DFT results

LDA gives TaMoN in P4/nmm (-0.75% biaxial strain in the (110) plane) a density of states N(E) averaged over approximately EF ± 0.2 eV of 0.258 states/eV per atom.
WC gives ilmenite-type MgSnO3 in R-3 ((0001) plane strained biaxially by -0.5%) a direction-averaged hole mass mh (harmonic mean) of 1.892 m_0, a strain energy of 0.599 meV atom⁻¹ and an average in-plane stress (tensile positive) of -1.675 GPa.
PBE gives Sn2Si3Ge5 in Cm ((100) plane strained biaxially by +1.2%) (remark: doubtful: the gap is so narrow that the bands may be crossed or inverted) a computed bandgap of 0.1 eV.
As measured, unstrained ZnSe (wurtzite, P63mc) has a band gap of 2.8 eV (300 K, direct). r²SCAN predicts that ZnSe in P63mc (in the ZnS lattice) has a computed lowest direct bandgap of 2.720 eV.
PET-OMAD-S (machine-learned potential) gives CdHgTe2 in P3m1 (-2% uniaxial strain along [11-20]) a frequency of the lowest Γ-point optical mode (negative values denote imaginary frequencies) of 19.77 cm^-1.
In the lab, unstrained SnO2 (rutile, P42/mnm) shows a highest zone-centre phonon of 782 cm⁻¹ (single crystal, B2g). PBEsol gives anatase-type SnO2 (-3% [110] uniaxial strain, lateral dimensions fixed) (remark: without LO-TO splitting) a highest Γ-point phonon frequency of 774 cm^-1.
r²SCAN gives Ba6ZrSnO2 in P4/mmm (+2% axial strain in the [001] direction) a density of states N(E) averaged over approximately EF ± 0.2 eV of 1.140 states/eV per atom.
PET-MAD-S 1.6+D3(BJ) (machine-learned potential) gives Ga4SeS3 in P3m1 ((0001) plane strained biaxially by +1.5%) a strain energy of 4.337 meV atom⁻¹ and an average in-plane stress (tensile positive) of 2.011 GPa.
optB88-vdW gives WMo3O12 in Pm a computed bandgap of 1.5 eV.
vdW-DF-C09 gives AgCu3Ni2Sn2 in Pmm2 (remark: doubtful: it includes the strain energy of another functional's geometry) a formation energy per atom of 0.1 eV/atom.
PET-MAD-S 1.6 (machine-learned potential) predicts that In3GaP3Sb in Pmm2 has a formation energy per atom of -0.3 eV/atom.
When unstrained CoFe (Pm-3m) is measured, the saturation moment per atom is 2.42 μB (ordered alloy). revPBE gives CoFe in Cmmm ((001) biaxial strain, ε∥ = -3%, ε⊥ = 0) a net magnetization of 2.2 Bohr magnetons per atom.
PBEsol predicts that Si3Ge2Sn in P3m1 ((0001) biaxial strain, ε∥ = +1%, ε⊥ = 0) (remark: without LO-TO splitting) has a highest Γ-point phonon frequency of 453 cm^-1.
r²SCAN predicts that Ba2ZrTiO6 in Pmm2 (relaxed from a Pmm2 structure) (remark: doubtful: it includes the strain energy of another functional's geometry) has a formation energy per atom of -3.5 eV/atom.
BLYP+SOC predicts that an ultrathin sheet of BaSn3O4 (remark: doubtful) has an EA of 3.4 eV.
LAK predicts that CuGe4Se2Te3 in Cm has a density of states N(E) averaged over approximately EF ± 0.2 eV of 0.338 states/eV per atom.